DFT results

- InBP2 (space group #160), (11-20) slab, film thickness 3.7 Å: WC valence band maximum below the vacuum level 5.4 eV
- ZnGeBr6 (space group R3): PET-MAD-S 1.6+D3(BJ) (machine-learned potential) enthalpy of formation -0.9 eV/atom
- NbSe2 (space group #194), two-dimensional crystal, 1 layer thick: PBE+D3(BJ) cleavage energy 0.6 J m⁻²
- galena (PbS), (001) slab, film thickness 12.0 Å: DFT (r2SCAN) γ_surf 0.2 J m⁻²
- BaCo2As2O8 (space group #148): r2SCAN+rVV10 theoretical energy gap 1.1 eV
- TiMoN2 (space group P-6m2), C substituting for N, under +0.8% of biaxial strain in the (0001) plane, 25% C: LAK D(E) averaged from about 0.4 eV below to about 0.4 eV above E_F 0.423 states/eV per atom
- Sn2PbSi (space group Pmm2), In substituting for Pb, 12.5% In: DFT (PBEsol) D(E) averaged from about 0.4 eV below to about 0.4 eV above E_F 0.150 states/eV per atom
- ordered InSe0.5S0.5 (space group #31): DFT (PBEsol) electron effective mass 0.22 m_e
- Al3PAs2 (space group #156): hybrid DFT (HSE06) theoretical largest gap near E_F 2.120 eV, theoretical HOMO-LUMO energy gap ΔE_HL 2.120 eV
- B2 CoFe, (110) slab, film thickness 8.0 Å: DFT (PBE) net spin moment 2.3 μ_B/atom
- TlBS3 (space group P21/c), (010) surface, 5.9 Å film: DFT (LDA) (remark: doubtful: it includes the strain energy of another functional's geometry) γ_surf 0.1 J m⁻²
- Ga4AsP3 (space group P-43m): GFN1-xTB (tight binding) polycrystalline P-wave velocity 5.260 km/s, transverse elastic wave velocity in the polycrystal 2.919 km/s, Debye temperature from elastic wave velocities 341.2 K
- NbWS4 (space group #160), neutral sulfur vacancy (site 1 of 4), 24-atom supercell, elemental reference states: SevenNet-0 (machine-learned potential) (remark: doubtful: it includes the strain energy of another functional's geometry) defect formation enthalpy ΔH_f 3.0 eV
- BiSb3Se3Te3 (space group Cm), (010) surface, 8.3 Å film: DFT (PBE) γ_surf 0.2 J m⁻²
- Mn3Co3AsSb2 (space group #189): DFT (PBE) volumetric mass density 8.372 g/cm^3, mean nearest-neighbor separation 2.455 Å, a-axis length 6.418 Å, c 3.670 Å, mean separation ⟨d⟩ between antimony and its 3 closest neighbors 2.497 Å
- ordered Mg0.75Zn0.25S (space group #215): MACE-MPA-0 (machine-learned potential) ΔH_mix relative to ZnS (F-43m) and MgS (F-43m) 7.640 meV atom⁻¹
- chalcopyrite CuBS2, (110) slab, film thickness 7.0 Å: DFT (PBEsol) valence band maximum below the vacuum level 5.4 eV
- β-Si3N4, (0001) slab, film thickness 7.3 Å: PW91 (remark: doubtful: it includes the strain energy of another functional's geometry) γ_surf 2.7 J m⁻² [observed: Si3N4 (phase not stated): mean surface energy = 1.8 J/m² (powder, clean, not oxidised)]
- CoPd2Ni3 (space group Amm2), (010) surface, 3.7 Å film: DFT (r2SCAN) net spin moment 0.9 μ_B/atom
- SnGeSiN4, thin (100)-oriented layer, ca. 14 Å thick, in the ordered crystal's own setting: DFT (r2SCAN) (remark: doubtful: the gap is so narrow that the bands may be crossed or inverted) theoretical energy gap 0.1 eV
- Mg2Zn (space group #15), (001) slab, film thickness 12.4 Å: DFT (LDA) work function 4.0 eV
- ScVAlAs (space group #31), (100) slab, film thickness 5.6 Å: BLYP work function 3.0 eV
- PtCu (space group #12): DFT (r2SCAN) a-axis length 8.469 Å, cell parameter along the b axis 3.835 Å, c 5.307 Å, volumetric mass density 15.84 g/cm^3, mean nearest-neighbor separation 2.595 Å, cell angle beta (conventional cell) 109.3 deg [observed: PtCu (hongshiite, R-3m): density = 15.63 g/cm³]
- Bi2Te3 (space group #166), two-dimensional crystal, layer count 3: PBE+D3 valence band maximum below the vacuum level 5.1 eV [observed: Bi2Te3 (R-3m): ionisation energy = 5.3 eV (photoemission threshold)]